Computed values

C14H15BrN2O4 in No. 4
functional: r2SCAN+rVV10
electron density of states mass: 4.4 m_e
effective density of conduction states at 300 K: 2.3e+20 per cm³
distance to the next conduction band: 0.00 eV
hole mass: 8.0 m_e
hole density of states mass: 6.5 m_e
effective density of valence states at 300 K: 4.2e+20 per cm³